Calculations on PrPt2B2C (I4/mmm, #139) with r2SCAN+rVV10 (remark: 4f moments left out) yield a net magnetic moment of 0.00 μB per atom.